crystal, case, method, remark, result
Mn2/Ru(0001), "lowest-energy isomer identified, without surface reaction", RPBE, the same calculation in r2SCAN+rVV10 missed its lab check, "−E_form per atom of the adsorbed cluster, relative to isolated adatoms (positive = stable) 0.03 eV; single-atom removal energy, referenced to an isolated adatom on the surface 0.06 eV; binding energy per atom relative to free atoms (positive = bound) 3.08 eV"
clean TaC(100) surface with an adsorbed Ti_2 cluster, "lowest-energy isomer identified, without surface reaction", PBEsol, the same calculation in r2SCAN+rVV10 missed its lab check, "−E_form per atom of the adsorbed cluster, relative to isolated adatoms (positive = stable) 0.56 eV; single-atom removal energy, referenced to an isolated adatom on the surface 1.12 eV; formation energy per atom with respect to bulk metal 0.94 eV; binding energy per atom relative to free atoms (positive = bound) 4.89 eV"
5-atom iridium nucleus on the clean monoclinic HfO2(-111) surface, "lowest-energy isomer identified, without surface reaction", PBEsol, the same calculation in r2SCAN+rVV10 missed its lab check; rests on an intact structure that is metastable against reacting with the surface, "−E_form per atom of the adsorbed cluster, relative to isolated adatoms (positive = stable) 2.29 eV; single-atom removal energy, referenced to an isolated adatom on the surface 2.86 eV; fragmentation energy, N → 3 + 2 atoms, both fragments adsorbed 3.11 eV"
Mo_6 on α-cristobalite SiO2(101) with 4.9 Cl/nm², "lowest-energy isomer identified, without surface reaction", r2SCAN+rVV10, this method missed its lab check; rests on an intact structure that is metastable against reacting with the surface, "−E_form per atom of the adsorbed cluster, relative to isolated adatoms (positive = stable) 2.57 eV; single-atom removal energy, referenced to an isolated adatom on the surface 4.09 eV; formation energy per atom with respect to bulk metal 3.18 eV; binding energy per atom relative to free atoms (positive = bound) 2.81 eV; fragmentation energy, N → 4 + 2 atoms, both fragments adsorbed 4.31 eV; fragmentation energy, N → 3 + 3 atoms, both fragments adsorbed 6.90 eV"
clean TiN(100) surface with an adsorbed Rh_5 cluster, "lowest-energy isomer identified, without surface reaction", PBEsol, the same calculation in r2SCAN+rVV10 missed its lab check, "−E_form per atom of the adsorbed cluster, relative to isolated adatoms (positive = stable) 0.87 eV; single-atom removal energy, referenced to an isolated adatom on the surface 1.78 eV; formation energy per atom with respect to bulk metal 1.28 eV; binding energy per atom relative to free atoms (positive = bound) 5.39 eV; fragmentation energy, N → 3 + 2 atoms, both fragments adsorbed 1.98 eV"
"4-atom Cu cluster on Cl-covered Si(100)-(2×1), each dimer atom bearing one Cl", "lowest-energy isomer identified, without surface reaction", PBEsol, the same calculation in r2SCAN+rVV10 missed its lab check; an atom lies within the surface; rests on an intact structure that is metastable against reacting with the surface, "−E_form per atom of the adsorbed cluster, relative to isolated adatoms (positive = stable) 0.48 eV; single-atom removal energy, referenced to an isolated adatom on the surface 0.63 eV; formation energy per atom with respect to bulk metal 1.10 eV; binding energy per atom relative to free atoms (positive = bound) 2.97 eV; fragmentation energy, N → 2 + 2 atoms, both fragments adsorbed 1.23 eV"
Al3/W(110), "lowest-energy isomer identified, without surface reaction", RPBE, the same calculation in r2SCAN+rVV10 missed its lab check, "−E_form per atom of the adsorbed cluster, relative to isolated adatoms (positive = stable) 0.24 eV; single-atom removal energy, referenced to an isolated adatom on the surface 0.38 eV; formation energy per atom with respect to bulk metal -0.65 eV; binding energy per atom relative to free atoms (positive = bound) 3.81 eV"
Ni_2 cluster supported on a MoS2 monolayer, "lowest-energy isomer identified, without surface reaction", HSE06+D3(BJ)//r2SCAN+rVV10, the same calculation in r2SCAN+rVV10 missed its lab check; the program warned about an electronic state, "−E_form per atom of the adsorbed cluster, relative to isolated adatoms (positive = stable) 0.02 eV; single-atom removal energy, referenced to an isolated adatom on the surface 0.04 eV; binding energy per atom relative to free atoms (positive = bound) 2.44 eV"